Compound & Symmetry & Theory & Energy separation ΔE to the next valence band [eV] \\
\hline
CaMgSe2 & Cmcm & r2SCAN+rVV10 & 0.05 \\